DFT results

Ir1 Li4 O6 Tc1 in No. 5 | r2SCAN meta-GGA | average atomic basin volume of lithium from Bader analysis: 2.8 Å^3 | average atomic basin volume of iridium from Bader analysis: 12.2 Å^3 | average atomic basin volume of technetium from Bader analysis: 9.9 Å^3 | average atomic basin volume of oxygen from Bader analysis: 12.2 Å^3
Ba6 In2 O1 Pt1 in No. 225 | r2SCAN meta-GGA | average atomic basin volume of barium from Bader analysis: 32.6 Å^3 | average atomic basin volume of platinum from Bader analysis: 36.4 Å^3 | average atomic basin volume of indium from Bader analysis: 68.4 Å^3 | average atomic basin volume of oxygen from Bader analysis: 16.5 Å^3
Na4Bi3VSe8 in R-3m | r2SCAN+rVV10 | average atomic basin volume of sodium from Bader analysis: 9.7 Å^3 | average atomic basin volume of bismuth from Bader analysis: 23.1 Å^3 | average atomic basin volume of vanadium from Bader analysis: 11.8 Å^3 | average atomic basin volume of selenium from Bader analysis: 35.3 Å^3
Ti5Sb in P-62m | r2SCAN meta-GGA | average atomic basin volume of titanium from Bader analysis: 15.7 Å^3 | average atomic basin volume of antimony from Bader analysis: 27.8 Å^3
CaAgZn11 in C2/m | r2SCAN meta-GGA | average atomic basin volume of calcium from Bader analysis: 13.9 Å^3 | average atomic basin volume of silver from Bader analysis: 18.9 Å^3 | average atomic basin volume of zinc from Bader analysis: 15.6 Å^3
Cu1 Mn1 Si2 Zr1 in No. 119 | r2SCAN meta-GGA | average atomic basin volume of zirconium from Bader analysis: 14.4 Å^3 | average atomic basin volume of manganese from Bader analysis: 12.2 Å^3 | average atomic basin volume of copper from Bader analysis: 12.9 Å^3 | average atomic basin volume of silicon from Bader analysis: 16.8 Å^3
Bi1 In4 Se8 Sn1 in No. 160 | r2SCAN+rVV10 | average atomic basin volume of bismuth from Bader analysis: 24.7 Å^3 | average atomic basin volume of indium from Bader analysis: 19.7 Å^3 | average atomic basin volume of tin from Bader analysis: 29.9 Å^3 | average atomic basin volume of selenium from Bader analysis: 33.9 Å^3
Cu1 Ni1 Se2 in No. 7 | r2SCAN meta-GGA | average atomic basin volume of copper from Bader analysis: 12.2 Å^3 | average atomic basin volume of nickel from Bader analysis: 11.7 Å^3 | average atomic basin volume of selenium from Bader analysis: 21.6 Å^3
Rb2InTiI6 in P-1 | r2SCAN+U+rVV10 | average atomic basin volume of rubidium from Bader analysis: 32.1 Å^3 | average atomic basin volume of indium from Bader analysis: 29.2 Å^3 | average atomic basin volume of titanium from Bader analysis: 11.8 Å^3 | average atomic basin volume of iodine from Bader analysis: 52.1 Å^3
Ag2 Fe1 Pd9 in No. 123 | r2SCAN meta-GGA | average atomic basin volume of iron from Bader analysis: 10.6 Å^3 | average atomic basin volume of palladium from Bader analysis: 15.6 Å^3 | average atomic basin volume of silver from Bader analysis: 14.9 Å^3
In1 Mo1 O4 in No. 15 | r2SCAN+U | average atomic basin volume of indium from Bader analysis: 11.3 Å^3 | average atomic basin volume of molybdenum from Bader analysis: 9.9 Å^3 | average atomic basin volume of oxygen from Bader analysis: 12.0 Å^3
Au1 Ge2 In3 Y3 in No. 189 | r2SCAN meta-GGA | average atomic basin volume of yttrium from Bader analysis: 17.2 Å^3 | average atomic basin volume of gold from Bader analysis: 25.9 Å^3 | average atomic basin volume of indium from Bader analysis: 23.6 Å^3 | average atomic basin volume of germanium from Bader analysis: 28.7 Å^3